reaction Si2H6* + Cl* → SiH3SiH2* + HCl* on Si-terminated tetragonal WSi2(112) | r2SCAN+rVV10//rev-vdW-DF2 (remark: not checked against measurements) | ΔEr (each adsorbed species calculated separately): 0.62 eV
AlF3···N2H4 precursor complex on the gas-phase protolysis pathway to Al(NH2NH)F2 + HF, S = 0 | ωB97X-D3(BJ) | Al-F internuclear distance for the bond broken in going from reactants to products: 1.67 Å | MBO of the Al–F bond that breaks in the reaction: 1.02 | H-N internuclear distance for the bond broken in going from reactants to products: 1.02 Å | MBO of the H–N bond that breaks in the reaction: 0.97 | Al–N separation for the bond created by the reaction: 2.00 Å | Mayer bond order (MBO) of the Al–N bond created during the reaction: 0.63
GaN (wurtzite), Mg content 12.5% and Si content 12.5% of cation sites, fully relaxed, single Ga36Mg6Si6N48 SQS, single domain | DFT-PBEsol (remark: the same calculation in r2SCAN+rVV10 missed its lab check) | piezoelectric strain coefficient d33: 3.4 pm/V | piezoelectric strain coefficient d31: -1.7 pm/V | piezoelectric strain coefficient d15: -3.5 pm/V | d33,f (clamped film, along c): 2.48 pm/V
cyclo[C(CH2CH3)(SiH3)CHCHCHCH] adsorbed on Ni-terminated δ-Ni2Si(100) (axes b < a < c) | rev-vdW-DF2 (remark: this method missed its lab check on binding energies) | harmonic free energy of adsorption at 10 Pa and 200 °C: -1.56 eV | harmonic free energy of adsorption at 10 Pa and 300 °C: -1.24 eV | harmonic free energy of adsorption at 10 Pa and 400 °C: -0.93 eV
unsupported (0001) nanosheet of 4 cation layers taken from the wurtzite polymorph of ZnO (P6_3mc), bare, faces named by its polarization as cut | r2SCAN+rVV10 (remark: not checked against measurements; the film left that phase as it relaxed, and what it became depends on the search) | excess stress per surface in the direction of the 3.23 Å cell edge (positive values tensile): -8.08 N/m | excess stress per surface transverse to the 3.23 Å cell edge (positive values tensile): -8.07 N/m | absolute excess shear stress per surface along the 3.23 Å lattice vector: 0.00 N/m
(101) surface of α-cristobalite SiO2 with a single-silanol density of 4.9 nm⁻², C atom (in C4H12NOSi; bonded to 3 H and C; one of 2 alike) of the adsorbed product of the step O-SiH2(NEt2)* + N2O → O-SiH(NEt2)(OH)* + N2 (earlier: SiH2(NEt2)2 binds at O-H and loses NEt2 as HNEt2), adsorbed at an areal density of 0.61/nm² | HSE06 ΔSCF on r2SCAN+rVV10 geometries (remark: not checked against measurements; the product may have lower forms) | core-level C 1s binding-energy shift (relative to C bonded to 3 H and C in gaseous SiH2(NEt2)2): 0.06 eV
low-density non-crystalline InGaZnO4 (mass density 4.75 g/cm³), O atom (bonded to 2 In and 2 Zn; 3.82 Å from the defect) at an O vacancy holding two H (charge +2; as one H on metal and a hydroxyl; the missing O was bonded to 1 In, 1 Ga and 1 Zn; nearest metals Ga at 1.8 Å, In at 2.1 Å, Zn at 2.6 Å, Ga at 3.1 Å and Zn at 3.8 Å) | DFT-r2SCAN (remark: not checked against measurements; a learned potential made the glass; without the cell's charged background, about 0.2 eV higher per unit of positive charge; with the core hole its sign may differ) | initial-state O 1s core-level binding energy shift relative to the O average in the defect-free film: 0.32 eV | initial-state chemical shift of the O 1s XPS binding energy from the same atom's defect-free value: 0.07 eV
Si(100)-(2×1) with two H per dimer, one on each dimer atom, reaction Si-H* + HfCp(OMe)3 → Si-Hf(C5H5)(OMe)2* + MeOH (HfCp(OMe)3 = (cyclopentadienyl)trimethoxohafnium), 1.18 nm² supercell | optB88-vdW//r2SCAN+rVV10 (remark: not checked against measurements) | reaction energy with the products still adsorbed, referenced to the separated reactants: 0.10 eV | reaction energy between isolated reactants and isolated products: 0.45 eV | gaseous product desorption energy: 0.35 eV
OH/H-terminated Ge(100)-(2×1) (one of each per dimer, all OH on the same side of the dimer row), band of the O-H stretch of OH bonded to Ge (2 modes per cell) at the reacting site after the step O-H* + MoO2Cl2 → O-MoO2Cl* + HCl, cell area 1.3 nm² | DFT-PBEsol (remark: not checked against measurements; the product may have lower forms) | surface-normal component of the infrared intensity per cell: 53 km/mol
SiBr4 on bare C54-phase TiSi2(001), molecular adsorbate, areal density 0.64 nm⁻² | rev-vdW-DF2 (remark: partly dissociated, with a bond stretched by over 18%; the thin slab distorts; the surface is metastable, as it has a lower form; at best metastable, as a reacted form is lower in r2SCAN+rVV10) | shortest bond from adsorbate Br to surface Ti: 2.54 Å
one Br atom filling a single Ni vacancy 3.3 Å beneath the Ni/Si-terminated (010) facet of NiSi, unit cell with b < a < c | BEEF-vdW on rescaled rev-vdW-DF2 geometries (remark: the same calculation in rev-vdW-DF2 missed its lab check on pure metals; metastable, as a structure with a displaced host atom lies lower; reference state: metastable, as a structure with a displaced host atom lies lower) | seg. energy (ref. like site at depth 5.0 Å, negative favors this site): -0.30 eV
single Ni atom on unsupported pristine trigonal-prismatic (1H) monolayer WSe2 at 4% equibiaxial tensile strain, as-landed position, N_sheet = 81 with PBC | HSE06+rVV10 on r2SCAN+rVV10 geometries | HOMO energy relative to the vacuum level on the atom's side: -5.65 eV | LUMO level, with the atom-side vacuum level as zero: -4.17 eV
interlayer of fluorine (3.3 atoms/nm²) sandwiched between Si-terminated (111) surfaces of fluorite-structure CoSi2, lower layer first, close-packed directions parallel, aligned electrodes | LAK + Landauer transport (remark: the same calculation in r2SCAN missed its lab check on sharp joins of pure metals; an idealized interface; may not be converged) | areal resistance: 1.30 fΩ m² | mean reflection coefficient for electrons: 51.6 % | Landauer conductance per unit area: 0.3979 ×10¹⁵ S/m²
unmodified copper (100), ordered monolayer of the thiol C18H38S (R-SH → RS* + ½ H2, R = octadecyl), coverage 3.94 molecules nm⁻², 1 per surface cell | optB88-vdW on rev-vdW-DF2 geometries (remark: this kind of calculation missed its lab check; without the metal adatoms that real thiolates bind; such changes were mostly too negative; noisy by about 0.05 eV) | work function shift relative to the uncoated surface: -1.52 eV
second transition state in the aqueous cleavage of the Si-N bond of Si(OH)3-NH2 (a cluster model of silicon nitride) by two HF, 3 further explicit waters, etchant at 1 mol/L, its parts already together, associative path; at this point: Si-N breaks | B3LYP-D4/C-PCM | interatomic distance r(Si-N) for the bond to the departing group: 2.921 Å | absolute value of the imaginary frequency: 50 cm-1
alpha-aluminium fluoride in R-3c, Fe(i) defect | DD-RSH-CAM (remark: this charge state isn't settled) | dNN(Fe–F) at q = +2: 2.06 Å | dNN(Fe–F) at q = +1: 2.19 Å | dNN(Fe–F) at q = -3: 2.08 Å
amorphous InGaZnO_x (In/Ga/Zn molar ratio 4/1/1), In atom (bonded to 6 O at 2.12 to 2.24 Å), melt-quench model no. 2, without defects | LAK on r2SCAN geometries (remark: such values missed their lab check, which had only other elements; a learned potential made the glass) | ¹¹⁵In quadrupole coupling C_Q (eQV_zz/h): 136 MHz
amorphous In-Ga-Zn oxide (In:Ga:Zn = 1:1:2), O atom (bonded to 1 In, 1 Ga and 2 Zn; 3.41 Å from the defect) at interstitial H (charge -1; as a hydroxyl; nearest metals Zn at 2.6 Å, Zn at 2.6 Å, Ga at 2.6 Å, Ga at 2.6 Å and In at 2.9 Å) | DFT-r2SCAN (remark: such values missed their lab check; a learned potential made the glass; metals trap two of the electrons, and in HSE06 such forms are almost never as stable as charge +1; includes a lasting rearrangement of the glass) | C_Q(¹⁷O): 3.81 MHz | EFG asymmetry parameter η: 0.28
*SiH4 + *I → *SiH3 + *HI over Si-terminated TiSi(210) (cell axes b < c < a) | RPBE//rev-vdW-DF2 (remark: not checked against measurements) | ΔEr (each adsorbed species calculated separately): 0.96 eV
reaction Ru(cyclo[CCHCHCHCH])(Cp)* → Ru(Cp)* + cyclo[CCHCHCHCH]* on Ru(10-11) | RPBE//rev-vdW-DF2 | ETS − EIS, with the adsorbed reactant as initial state: 0.68 eV
Co(acac)2 adsorbed on Co/Si-terminated CoSi(100), acac: acetylacetonate | rev-vdW-DF2 (remark: this method missed its lab check on binding energies) | harmonic free energy of adsorption at 10 Pa and 200 °C: -1.36 eV | harmonic free energy of adsorption at 10 Pa and 300 °C: -1.04 eV | harmonic free energy of adsorption at 10 Pa and 400 °C: -0.73 eV
amorphous InGaZnO_x (In/Ga/Zn molar ratio 4/2/3), 12 O atoms (those within 4 Å of the defect) at an O vacancy holding one H (charge +1; as H on metal; the missing O was bonded to 3 In; nearest metals In at 2.1 Å, In at 2.2 Å, In at 2.4 Å, In at 3.1 Å and In at 3.2 Å) | DFT-r2SCAN (remark: not checked against measurements; a learned potential made the glass; without the cell's charged background, about 0.2 eV higher per unit of positive charge) | average initial-state O 1s core-level binding energy shift relative to the same atoms in the defect-free structure: 0.19 eV
Lu-Pd-Ga compound LuPdGa in Pnma, structure optimized with r2SCAN, axes chosen so that c > a > b | HSE06 + Boltzmann transport with a constant mean free path (remark: the same calculation in r2SCAN missed its lab check; may not be converged; so anisotropic that a polycrystal's value can lie far from the mean) | nH(295 K) from the magnitude of the mean Hall coefficient: 15.9 ×10²² cm⁻³ | Hall mobility per nm of mean free path at 295 K: 0.278 cm² V⁻¹ s⁻¹
H_O (one H on an O site) in amorphous In2O3, site-averaged, Fermi level at the conduction band minimum (n-type limit), ½O2 and ½H2 references | HSE06 (relaxed in HSE06) (remark: a learned potential made the glass; not checked against measurements; only 7 of 21 sites gave a value; some of its traps are shallow in r2SCAN, and may ionise in a larger cell) | energy required to form the defect in charge state -1: 4.64 eV
amorphous-phase HfO2, θ(F) = 6.7 nm⁻², etch step *HfF5 + HCl(g) → *HfF5-Cl + H (on 1 O) (HCl splitting its H-Cl bond), at a site where one Hf atom starts bonded to F at 1.89, F at 2.06, F at 2.09, F at 2.15, F at 2.16, O at 1.96 Å, 1.19 nm² cell | r2SCAN+rVV10 (remark: not checked against measurements; one patch of a glass that a learned potential made; one site of one small amorphous model; the surface is metastable, as it has a lower form) | Ea from the adsorbed state: 0.31 eV | ΔETS (relative to the separated reactants): -0.09 eV | reverse activation energy: 0.25 eV | overall barrier (largest rise from any state to a later one): 0.31 eV
amorphous In-Ga-Zn oxide (In:Ga:Zn = 5:1:3), O atom (bonded to 1 In and 2 Zn; 3.45 Å from the defect) at an O vacancy holding one H (charge +1; as H on metal; the missing O was bonded to 1 Ga and 2 Zn; nearest metals Ga at 1.8 Å, Zn at 2.0 Å, Zn at 2.3 Å, Zn at 2.9 Å and Zn at 3.2 Å) | DFT-r2SCAN (remark: such values missed their lab check; a learned potential made the glass) | C_Q(¹⁷O): -1.97 MHz | EFG asymmetry parameter η: 0.50
bare Mo(110), reaction MoOCl4 → MoOCl3* + Cl* at a full inhibitor layer of butylphosphonic acid (bound by BuPO3H2 → PC4H10O3* + ½ H2; 5.9 per nm²), 1.54 nm² cell, gas at 10 Pa | transition-state theory on r2SCAN+rVV10 (remark: not checked against measurements; each molecule is taken to wait as the bound ion; from a constrained structure, not a true saddle; the adsorbed precursor is ionized, so this holds only at about one per cell; the final products' energy is unknown; with estimated vibrations) | log10(r_net / s⁻¹) per site at 250 °C, competing reactions neglected: -55.3 | log10(r_net / s⁻¹) per site at 400 °C, competing reactions neglected: -40.3 | log10(r_net / s⁻¹) per site at 550 °C, competing reactions neglected: -32.2
a stack of SiO2 on 4H-SiC(1-100), interface 2 | HISS (remark: one small model of the interface; the same calculation in HSE06 missed its lab check) | valence band offset (VBM of 4H-SiC less that of amorphous SiO2): 2.81 eV | conduction band offset (CBM of amorphous SiO2 less that of 4H-SiC): 2.06 eV
reaction AlCpCl* → AlCl* + (Cp)* on Al/Sc-terminated Al3Sc(111) | r2SCAN+rVV10//rev-vdW-DF2 (remark: the same calculation in rev-vdW-DF2 missed its lab check) | ETS − EIS, with the adsorbed reactant as initial state: 0.34 eV
the gas-phase dissociation ZrOCl2⁻ → ZrOCl + Cl⁻ | ωB97M-V//ωB97X-D3(BJ) (remark: not checked against measurements) | dissociation energy at 0 K: 3.55 eV
reaction SiN(C(CH3)(NCH3))(CH3)* → Me-amd* + Si* on Ru/Si-terminated CsCl-type RuSi(110), Me-amd: N,N'-dimethylacetamidinate | rev-vdW-DF2 (remark: the barrier may be far too high, as the path may not begin at the reactant's lowest pose) | TS N···Si distance (bond cleavage): 2.55 Å | ν_imag of the transition state (magnitude, slab frozen): 53 cm-1 | net QTAIM charge on the adsorbate in the transition state: -0.18 e | ZPE correction to the forward barrier: -0.03 eV
amorphous InGaZnO_x (In/Ga/Zn molar ratio 1/1/4), O atom (bonded to 1 In, 1 Ga and 2 Zn; 2.78 Å from the defect) at an O vacancy (charge +2; the missing O was bonded to 1 In and 3 Zn; nearest metals In at 2.0 Å, Zn at 2.4 Å, Zn at 2.4 Å, Zn at 2.5 Å and Zn at 3.1 Å) | DFT-r2SCAN (remark: not checked against measurements; a learned potential made the glass; without the cell's charged background, about 0.2 eV higher per unit of positive charge; with the core hole its sign may differ) | initial-state O 1s core-level binding energy shift relative to the O average in the defect-free film: 0.51 eV | initial-state chemical shift of the O 1s XPS binding energy from the same atom's defect-free value: 0.35 eV